Bi impurity at a Σ19 [1-10](331) symmetric tilt GB in fcc Cu, one solute atom per 1.11 nm²
functional: r2SCAN
remark: only its sign was checked against measurements
Rice-Wang change in cleavage work per impurity atom (negative when embrittling), impurity at its minimum-energy site on either cleaved surface: -2.24 eV
Δ(2γ_int), solute at its most stable site on either fracture surface: -0.32 J/m^2